Calculated properties

At the ωB97X-D3(BJ) level, the product complex of the gas-phase ligand exchange Hf(N(CH3)2)3Cp + Al(CH3)3 → Hf(N(CH3)2)2(CH3)Cp + Al(N(CH3)2)(CH3)2 (S = 0) shows a hafnium–nitrogen distance for the bond that the reaction cleaves of 2.44 Å, a bond order (Mayer) of the Hf–N bond broken on going from reactants to products of 0.42, an aluminum–carbon distance for the bond that the reaction cleaves of 4.61 Å, a bond order (Mayer) of the Al–C bond broken on going from reactants to products of 0.00, a separation of the hafnium and carbon atoms between which the reaction forms a bond of 2.29 Å and a MBO of the Hf–C bond that forms in the reaction of 1.12.